[a collision-limit estimate on PBE0-D3(BJ) with Lindemann falloff] gas-phase reaction CH3N(CH3)CH2CHCH2 → CH3N(CH3)CHCHCH2 + H (remark: not checked against measurements): upper-limit log10 k (k in s⁻¹) at 300 °C with 100 Pa of N2 as bath gas = -10.3
[r2SCAN] Cu (Fm-3m), Ti-Cl pair (Ti on Cu's site and Cl on Cu's site), 108-site supercell, 4.58 Å apart, on lattice sites 4.37 Å apart, sharing 2 host neighbours (remark: this method missed its lab check on indium's pairs in Cu and Ag): E_bind (> 0 attractive, < 0 repulsive) = 0.054 eV
[optB88-vdW//rev-vdW-DF2] loss of one H atom from adsorbed CHCH2CH2C to the Ir(111) surface, leaving CCH2CH2C* and H* (remark: not checked against measurements): energy change of the surface reaction, each species adsorbed on its own = -0.57 eV
[optB88-vdW//r2SCAN+rVV10] a-SiO2 with a surface OH coverage of 4.1 per nm², tetrakis(dimethylamido)hafnium adsorbed on a full inhibitor layer of tris(dimethylamino)(methyl)silane (bound by SiMe(NMe2)3 + H* → SiC5H15N2* + C2H7N; 1.4 per nm²), 1.45 nm² periodic slab model (remark: not checked against measurements; one patch of a glass that a learned potential made; the slab has a lower form): molecular adsorption energy, E(surface + molecule) − E(surface) − E(molecule) = -1.23 eV
[PBEsol] MoSi2 (I4/mmm, No. 139), random substitution of molybdenum by silicon, c = 5.8/100 per lattice site, or 17% relative to Mo sites only: density of states at the Fermi level = 0.25 states/(eV atom)
[ωB97M-V/SMD//B3LYP-D4] Si–N bond cleavage in SiH2(NH2)-NHSiH3 (a cluster model of H-rich nitride or polysilazane) by OH⁻ in aqueous solution, plus 3 explicit H2O, etchant conc. 1 M, proceeding associatively (remark: this method missed its lab check; ωB97M-V's Si-N barriers are far below those from measured etch rates): Gibbs energy of activation at 25 °C taken as the largest increase from the reactants or any preceding minimum = 49.5 kJ mol⁻¹, log10(k_Eyring/s⁻¹) per bond at 25 °C with 1 mol/L etchant = 4.1, log10 k_Eyring (second order, per bond, k in L mol⁻¹ s⁻¹, dilute limit, 25 °C) = 4.1
[r2SCAN] beta-Si3N4, C incorporated on the N sublattice (C_N), threefold-axis N site (2c), charge state 0, 1 unpaired spin: interatomic separation r(C-Si) for the 3 Si atoms closest to C = 1.81 Å, C–Si stretching force constant for the 3 nearest Si neighbors = 17.0 eV/Å²
[rev-vdW-DF2] decomposition of surface-bound Si2H6 to 2 surface-bound SiH3 fragments on cobalt/silicon-terminated CoSi2(110) (remark: this method missed its lab check; it probably has a faster way to split; no saddle was found on the path; a reactant or product has no intact minimum): maximum energy along the proposed reaction path, relative to the gas-phase reactant = -0.28 eV
[r2SCAN+rVV10] one Y atom on free-standing graphene with a divacancy whose 4 rim atoms are replaced by N and O in turn (remark: this method missed its lab check): −ΔE_ads at the most stable site, relative to the free atom = 6.49 eV, ETS (through-sheet penetration, free atom = 0) = -4.59 eV, lowest-energy-site energy with respect to bulk yttrium = -2.15 eV, ETS for penetration vs. bulk Y = -0.25 eV, energy at the most stable site relative to an adatom on the pristine sheet = -4.74 eV, ΔETS for passing through the sheet (ref. adatom on pristine sheet) = -2.84 eV
[ωB97M-V/SMD//B3LYP-D4 with no outer waters] aqueous [V(OH)3(H2O)3], octahedral, triplet: intrinsic atomic orbital partial charge on vanadium = 1.41 e, ⟨q_IAO⟩ of the OH ligands = -0.60 e, mean q_IAO per H₂O ligand = 0.13 e, IAO partial charge of the most positively charged hydrogen atom = 0.433 e, unpaired spin population on the V atom = 2.00
[a collision-limit estimate on CCSD(T)//PBE0-D3(BJ)] the gas-phase reaction MgCp(tBu) → MgCp + tBu (remark: not checked against measurements): upper bound on log10(k∞/s⁻¹) at 200 °C = -4.8, upper bound on log10(k∞/s⁻¹) at 300 °C = -0.7, upper bound on log10(k∞/s⁻¹) at 400 °C = 2.2
[PBEsol] ZrSi (Cmcm, No. 63), Si vacancy (V_Si) (remark: the same calculation in r2SCAN missed its lab check on diffusion in compounds; a lower path may exist): migration energy Em (∥ b) = 5.14 eV, b-axis diffusion activation energy, E_f + Em, stoichiometric crystal at 300 °C = 7.58 eV
[r2SCAN] a-InGaZnO (In:Ga:Zn = 1:2:1), Ga atom (bonded to 4 O; 3.68 Å from the defect) at an O vacancy holding one H (charge +1; as H on metal; the missing O was bonded to 3 In and 1 Ga; nearest metals In at 1.9 Å, In at 2.5 Å, In at 2.6 Å, Ga at 2.7 Å and Zn at 3.0 Å) (remark: such values missed their lab check; a learned potential made the glass; includes a lasting rearrangement of the glass): ⁷¹Ga QCC (C_Q) = 17.5 MHz, asymmetry parameter of the nuclear quadrupole interaction = 0.82
[r2SCAN] interstitially incorporated O2 molecule in underdense amorphous InGaZnO4 (density 4.75 g cm⁻³), site bordering a void, geometry at charge 0: spin-triplet O2, both O atoms without metal bonds (remark: a learned potential made the glass; not checked against measurements, and a related check on crystals missed; one site in one model; in a larger cell the conduction band may take its electrons; includes a lasting rearrangement of the glass): correlation energy U including structural relaxation = 0.41 eV
[scalar-relativistic ωB97M-V] helium–hafnium neutral-atom pair in isolation, state: lowest found, energy reference: free atoms (remark: not checked against measurements; lacks spin-orbit coupling, which matters here): interatomic potential energy U(r) at r = 2 Å = 0.499 eV, interatomic potential energy U(r) at r = 2.2 Å = 0.359 eV, interatomic potential energy U(r) at r = 2.4 Å = 0.272 eV, interatomic potential energy U(r) at r = 2.6 Å = 0.206 eV, interatomic potential energy U(r) at r = 2.8 Å = 0.155 eV, interatomic potential energy U(r) at r = 3 Å = 0.097 eV
[binary-encounter-Bethe (BEB) theory on Hartree-Fock orbitals with an ωB97M-V threshold] gaseous Zr(iPr)Cl3, name: trichloro(isopropyl)zirconium (remark: not checked against measurements; Hartree-Fock's electronic state may differ from DFT's): electron-impact TICS at 10 eV = 0.105 Å², electron-impact TICS at 12 eV = 0.412 Å², electron-impact TICS at 15 eV = 2.09 Å², electron-impact TICS at 20 eV = 7.07 Å², electron-impact TICS at 30 eV = 13.8 Å², electron-impact TICS at 50 eV = 19.4 Å²